Calculations on Al6As4PSb (space group Pmm2) with DFT (PBEsol) (remark: doubtful) yield a mean electronic relative permittivity of 9.866 and a long-wavelength refractive index (mean over directions) of 3.141. Calculations on AgAlSeTe (space group Cc) with DFT (PBEsol) (remark: doubtful) yield a mean electronic relative permittivity of 8.360 and a long-wavelength refractive index (mean over directions) of 2.891. Calculations on CdS (space group P42/mnm) with PBEsol+D3(BJ) (remark: doubtful) yield a mean electronic relative permittivity of 5.992 and a long-wavelength refractive index (mean over directions) of 2.448. Experimentally, CdS (wurtzite, P63mc) has an electronic permittivity of 5.32 (298 K) and a refractive index of 2.529. Calculations on LiK2BiF6 (space group R-3) with r2SCAN meta-GGA yield a mean electronic relative permittivity of 2.313, a long-wavelength refractive index (mean over directions) of 1.521 and a birefringence (extraordinary less ordinary index) of -0.015. With r2SCAN meta-GGA, we obtain for Ba3SrTa2O9 (space group P63/m) a mean electronic relative permittivity of 3.707, a long-wavelength refractive index (mean over directions) of 1.925 and a birefringence (extraordinary less ordinary index) of -0.085. With N12, we obtain for C3N6Y2 (space group C2/m) (-2.4% biaxial strain parallel to (001)) a mean electronic relative permittivity of 4.513 and a long-wavelength refractive index (mean over directions) of 2.124. Calculations on O3SiZn (space group Ibam) with r2SCAN meta-GGA yield a mean electronic relative permittivity of 2.566 and a long-wavelength refractive index (mean over directions) of 1.602. Measurements on O3SiZn (amorphous) find a refractive index of 1.65 (at 589 nm). With DFT (PBEsol), we obtain for BaCs2Sn2Te4 (space group C2/m) (remark: doubtful) a mean electronic relative permittivity of 8.502 and a long-wavelength refractive index (mean over directions) of 2.916.